amorphous SiO2 with 4.1 OH per nm², band of the O-H stretch of OH bonded to Si (one mode per cell) at the reacting site after the step O-H* + O-HfI3* → (O)2HfI2* + HI (earlier: HfI4 binds at O-H and loses I as HI), 1.5 nm² cell by r2SCAN+rVV10 (remark: such values missed their lab check in r2SCAN+rVV10; one small patch, and a learned potential made the glass; the product may have lower forms) → harmonic wavenumber 3797 cm⁻¹, anharmonic frequency (Morse estimate) 3604 cm⁻¹, ν̃_harm with H replaced by ²H 2765 cm⁻¹
reaction Me-amd* + HI* → HMe-amd* + I* on Cu(111), HMe-amd: N,N'-dimethylacetamidine, Me-amd: N,N'-dimethylacetamidinate by harmonic transition-state theory on RPBE//rev-vdW-DF2 (remark: no saddle, as the path falls straight to the products) → log10(kf/s⁻¹) at 200 °C, per site at unit coverages 10.8, log10(kf/s⁻¹) at 300 °C, per site at unit coverages 11.1, log10(kf/s⁻¹) at 400 °C, per site at unit coverages 11.3, log10 of the site-normalized backward rate constant in s⁻¹ at unit coverages, 300 °C -1.6
amorphous Al2O3 with 7.2 OH per nm², etch step *Al + *OH + HCl(g) + H2O(g) → *Al-Cl + H2O(g) + H2O(g) (HCl turning OH into H2O, with H2O as the proton's relay), 1.11 nm² cell by RPBE//r2SCAN+rVV10 (remark: not checked against measurements; a barrierless path may exist; a higher saddle may lie on the way; one patch of a glass that a learned potential made; other bonds change too; the saddle covers only a later part of the step; the saddle covers only part of the step; the saddle may be that of another motion; the surface is metastable, as it has a lower form) → reverse barrier height referenced to the adsorbed products 0.16 eV
amorphous In-Ga-Zn oxide (In:Ga:Zn = 4:1:1), O atom (bonded to 3 In and 1 Ga; 3.27 Å from the defect) at an O vacancy (charge 0; the missing O was bonded to 3 In and 1 Zn; nearest metals In at 1.9 Å, In at 2.2 Å, Zn at 2.5 Å, In at 2.6 Å and Ga at 3.2 Å) by r2SCAN meta-GGA (remark: not checked against measurements; a learned potential made the glass; with the core hole its sign may differ) → initial-state O 1s core-level binding energy shift relative to the O average in the defect-free film -0.27 eV, initial-state contribution to the O 1s binding energy shift, referenced to the same atom with no defect present 0.07 eV